DFT results

RPBE gives Ag at the Σ3(111)[1-10] symmetric tilt CTB of fcc Rh (1.33 at/nm² of solute) (remark: the same calculation in r2SCAN missed its lab check) an E_seg at the most stable site (reference: most stable site in bulk Rh, negative = bound) of -0.08 eV.